Calculated properties

With r²SCAN+rVV10, we obtain for an antiparallel bilayer of PtSe2 on GaSe with its upper layer shifted 1/6 of the cell's long diagonal from AbbA AcB stacking (sites lettered from the bottom, anions in capitals, strained to a common lattice, AbbA BaC is at 1/3) (remark: not checked against measurements) an energy relative to AbbA BaC stacking of 47.22 meV per unit cell, an interlayer spacing between the facing atomic planes of 3.591 Å and an electrostatic potential step (vacuum above minus below) of -99.5 mV. With r²SCAN+rVV10, we obtain for an antiparallel bilayer of PtS2 on GaS with its upper layer shifted 5/6 of the cell's long diagonal from AbbA AcB stacking (sites lettered from the bottom, anions in capitals, strained to a common lattice, AbbA BaC is at 1/3) (remark: not checked against measurements) an energy relative to AbbA BaC stacking of 45.96 meV per unit cell, an interlayer spacing between the facing atomic planes of 3.483 Å and an electrostatic potential step (vacuum above minus below) of -88.9 mV. With r²SCAN+rVV10, we obtain for an antiparallel bilayer of CdI2-type CaCl2 on InSe in AbbA CbA stacking (stacking sequence read from the bottom up, capital letters denote anions, lattice-matched by strain) (remark: not checked against measurements) an energy relative to AbbA BaC stacking of 6.39 meV per unit cell, an interlayer spacing between the facing atomic planes of 3.085 Å, an electrostatic potential step (vacuum above minus below) of 107.8 mV, an interlayer shear mode of rigid layers of 17.2 cm-1, an interlayer breathing mode of rigid layers of 31.5 cm-1 and an electron transfer from the lower layer to the upper of -2.48 ×10¹² cm⁻². With optB86b-vdW, we obtain for an antiparallel SnSe2/GaSe heterobilayer with AbbA AcB stacking (SnSe2 on top) (stacking sequence read from the bottom up, capital letters denote anions, lattice-matched by strain) (remark: not checked against measurements; sensitive to the choice of valence shells) an energy relative to AbbA BaC stacking of 74.96 meV per unit cell and an interlayer spacing between the facing atomic planes of 3.810 Å.